| Crystal | Case | Method | Remark | Result |
|---|---|---|---|---|
| Cl-terminated Si(100)-(2×1) (one Cl per dimer atom) | one impact of a neutral 75 eV Ar atom, normal incidence, aimed at a point 0.1 Å from the middle of the widest gap between the top atoms, trajectory passing 1.90 Å from a Si atom 1.2 Å below the top and 0.15 Å from a Si atom 2.5 Å below the top, slab at 0 K, depth measured down from the host's highest atom, negative above it | r2SCAN molecular dynamics | the slab is thin for this impact; one trajectory, not a mean | projectile depth position (t = 21.3 fs) -0.71 Å; projectile depth position (t = 24.7 fs) -0.06 Å; projectile depth position (t = 33.9 fs) 1.44 Å; projectile depth position (t = 44.3 fs) 1.88 Å; projectile depth position (t = 187.4 fs) 3.92 Å; projectile depth position (t = 355.4 fs) 3.60 Å |
| β-Si₃N₄(0001) (clean, reconstructed surface) | one impact of a neutral 50 eV Ar atom, target at 0 K, bombarded at normal incidence, line of incidence 0.67 Å from N (0.5 Å below the surface) and 1.64 Å from Si (0.9 Å below), depth zero at the highest host atom, negative on the vacuum side | r2SCAN molecular dynamics | one trajectory, not a mean | projectile depth position (t = 0.8 fs) -2.82 Å; projectile depth position (t = 5 fs) -2.17 Å; projectile depth position (t = 9.2 fs) -1.52 Å; projectile depth position (t = 13.6 fs) -0.88 Å; projectile depth position (t = 18.7 fs) -0.24 Å; projectile depth position (t = 24.7 fs) 0.37 Å |
| amorphous SiO2 with 4.1 Si-CH3 per nm² | one impact of a neutral 50 eV Ar atom, incident along the normal, on a line that passes 0.98 Å from H 1.2 Å above the top and 1.54 Å from H 1.4 Å above the top, slab at 0 K, depths below the host's highest atom, negative above it | r2SCAN molecular dynamics | the slab is thin for this impact; one trajectory, not a mean; a learned potential made the glass | projectile depth position (t = 27.8 fs) -0.21 Å; projectile depth position (t = 33 fs) 0.39 Å; projectile depth position (t = 60.3 fs) 3.00 Å; projectile depth position (t = 103.3 fs) 5.70 Å; projectile depth position (t = 187.6 fs) 7.93 Å; projectile depth position (t = 269.8 fs) 10.86 Å |
| Cl:Si₀.₅Ge₀.₅(100)-2×1 with one terminal Cl on each of the two atoms of every dimer | one impact of a neutral 25 eV Ar atom, normal incidence, impact parameter 0.53 Å to Cl (2.0 Å above the top) and 1.22 Å to Ge (at the top), slab at 0 K, at the instant of peak force on the projectile | r2SCAN molecular dynamics | the slab is thin for this impact; one trajectory, not a mean | depth of the incident particle beneath the highest host atom (negative when above) -3.23 Å |
| fluorinated m-HfO₂(1̄11) slab with F coverage of 18.3 nm⁻² | one impact of a neutral 50 eV Kr atom, polar angle 0°, aim 0.1 Å from highest Hf, trajectory clearing F at 1.8 Å above the top by 0.54 Å and Hf at the top by 0.10 Å, T_slab = 0 K, depth origin at the host's highest atom, positive downward | r2SCAN molecular dynamics | one trajectory, not a mean | projectile depth position (t = 1.2 fs) -5.05 Å; projectile depth position (t = 7.3 fs) -4.40 Å; projectile depth position (t = 13.4 fs) -3.75 Å; projectile depth position (t = 19.8 fs) -3.11 Å; projectile depth position (t = 27.6 fs) -2.47 Å; projectile depth position (t = 36.5 fs) -1.88 Å |